Computed values

hybrid DFT (HSE06) predicts that CuMg2AlS4 [I-4] (remark: without LO-TO splitting) has a highest phonon wavenumber at q = 0 (without LO–TO splitting) of 440 cm^-1.
DFT (PBEsol) gives tetragonal Al$_2$GaAs$_2$Sb [I-4m2, no. 119] (remark: without LO-TO splitting) a highest phonon wavenumber at q = 0 (without LO–TO splitting) of 365 cm^-1.